Calculated properties

## WC (P213)
r2SCAN results
near-Fermi-level density of states (DOS, window half-width ≈ 0.2 eV): 0.446 states/eV per atom
energy relative to the P4/nmm phase: 526.8 meV atom⁻¹

## tetragonal SrNbPSe2 (P4/mmm, #123)
PBEsol results
remark: doubtful
near-Fermi-level density of states (DOS, window half-width ≈ 0.2 eV): 0.381 states/eV per atom

## orthorhombic Pd4AuCuSn2 (Pmmm, #47)
PBEsol results
near-Fermi-level density of states (DOS, window half-width ≈ 0.2 eV): 0.579 states/eV per atom
Voigt–Reuss–Hill shear modulus: 36.29 GPa
E_Hill: 101.3 GPa
Poisson's ratio (Voigt–Reuss–Hill average): 0.396
polycrystalline longitudinal sound velocity: 4.166 km s⁻¹
transverse wave speed cT in a polycrystalline solid: 1.731 km s⁻¹

## orthorhombic SrNiGe2 (Cmcm, #63)
EV93 results
near-Fermi-level density of states (DOS, window half-width ≈ 0.2 eV): 0.517 states/eV per atom